Simulation summary

* Hf4GaC2 (space group Cmcm, orthorhombic): r2SCAN formation energy -0.8 eV/atom